Simulation summary

Within DFT-PBEsol, MgLaNO (Pmc2_1, orthorhombic) is found to have an electron band mass of 0.35 m₀.

Within OFR2, RbKCl2 (Fm-3m, cubic) is found to have an electron band mass of 0.40 m₀.

Within DFT (r2SCAN), MgCdS2 (Cm, monoclinic) is found to have an electron band mass of 0.23 m₀.

A sheet of USb2O6 (C2/m) (1 layer) was studied in HSE06+D3(BJ) (remark: doubtful), where its electron band mass equals 5.52 m₀.

A 2D sheet of ZnTe (R-3m, rhombohedral) (1 ML) was studied in rVV10, where its electron band mass equals 0.08 m₀.

Within rVV10, Hf3PtS8 (P2/m, monoclinic) is found to have an electron band mass of 0.73 m₀.

Na2PtS2 (Immm, orthorhombic) was studied in r2SCAN+D3(BJ)-ATM (remark: doubtful), where its electron band mass equals 0.42 m₀.

ScGeTaO6 (P4_2nm, tetragonal) was studied in GAM, where its electron band mass equals 1.18 m₀.

LaScO2S (Cmcm, orthorhombic) was studied in DFT (r2SCAN), where its electron band mass equals 0.85 m₀.

Within r2SCAN+rVV10, a 2D sheet of TiSnPtS6 (R3, rhombohedral) (1 ML) is found to have an electron band mass of 0.97 m₀.

TiAuAl (F-43m, cubic) was studied in DFT-PBEsol, where its electron band mass equals 0.60 m₀.

Within mBJ, Sn4Hg2SeS2Te3 (Pm) is found to have an electron band mass of 0.20 m₀.

K2CdGeS4 (I-42m, tetragonal) was studied in DFT (r2SCAN), where its electron band mass equals 0.58 m₀.

Cu4ICl3 (P-43m, cubic) was studied in DFT-PBEsol, where its electron band mass equals 0.19 m₀.

Na2TlNbO4 (I-42m, tetragonal) was studied in DFT (r2SCAN), where its electron band mass equals 0.65 m₀.

Within WC, Zn2TeSe (Pmc21) is found to have an electron band mass of 0.09 m₀.